Simulation summary

We ran r²SCAN on Ta2AlC MAX phase and found that its Wulff shape elongation is 1.2, its equilibrium crystal shape (ECS) flatness is 1, its fractional area of the dominant set of symmetry-equivalent faces on the Wulff polyhedron is 47 %, its average surface energy of the equilibrium crystal shape is 2.48 J m⁻², its nanoparticle formation energy (size 5 nm) is -0.309 eV per atom and its degree of sphericity of the equilibrium crystal habit is 0.93. We ran r2SCAN+rVV10 on orthorhombic MoRuP and found that its maximum on-site magnetic moment is 0.48 μ_B, its saturation magnetization is 0.00 T, its magnitude of the spin polarisation of the Fermi-level density of states is 0.00 % and its E(lowest non-FM order) − E(FM) is -8 meV per magnetic atom. We ran HSE on Cd2GeS4 in I-42m and found that its computed minimum direct band gap is 3.16 eV and its computed Eg^SOC is 3.03 eV. When LiHg2AlSe4 in I-4 is calculated with r²SCAN, the electronic dielectric permittivity εel (r2SCAN meta-GGA) is 6.89. We ran r²SCAN on SbB3O6 in C2 and found that its V/N is 11.0 Å3/atom. We ran r²SCAN on Ba6PtTi5O18 in P3m1 and found that its bulk modulus is 131 GPa. We ran r2SCAN+D4 on Hg2SiO4 in Fddd and found that its calculated density is 8.36 g/cm3 and its decomposition energy (negative if stable) is 11 meV/atom. When interstitial S in CeNBr in P4/nmm is calculated with r2SCAN, against HSE06's band edges (remark: relaxed again to a c axis 13% longer than its try's), the defect donor level below the conduction band edge is 1.48 eV.